First-principles data

tetragonal Co2AuSn (No. 123), (100) in-plane biaxial strain of -1%; PET-OMat-S (machine-learned potential); lowest zone-centre optic mode frequency (negative when imaginary): 86.90 1/cm